Computed values

- single Co adatom on Ta(110) covered by one pseudomorphic Nb layer: r2SCAN+rVV10 (remark: functionals disagree on its spin; the added element's arrangement is assumed) distance to the closest Nb atom at the energetically most favorable site 2.46 Å, height above the topmost atom of the clean surface at the most stable adsorption site 1.76 Å, Bader charge in the ground-state adsorption site -0.52 e, absolute Hirshfeld spin moment of the adatom at its most stable site 1.76 μ_B
- one Cu atom adsorbed on two Nb monolayers grown pseudomorphically on W(110): r2SCAN+rVV10 (remark: the added element's arrangement is assumed) distance to the closest Nb atom at the energetically most favorable site 2.57 Å, height above the topmost atom of the clean surface at the most stable adsorption site 1.98 Å, Bader charge in the ground-state adsorption site -0.42 e, absolute Hirshfeld spin moment of the adatom at its most stable site 0.00 μ_B